## amorphous InGaZnO4 (cooled at 3 K/ps), In atom (bonded to 6 O; 3.88 Å from the defect) at interstitial H (charge -1; as a hydroxyl; nearest metals Ga at 2.4 Å, Zn at 2.6 Å, Ga at 2.6 Å, In at 2.7 Å and In at 2.9 Å)
LAK on r2SCAN geometries results
remark: such values missed their lab check, which had only other elements; a learned potential made the glass; metals trap two of the electrons, and in HSE06 such forms are almost never as stable as charge +1; includes a lasting rearrangement of the glass
quadrupole coupling C_Q of ¹¹⁵In: 205 MHz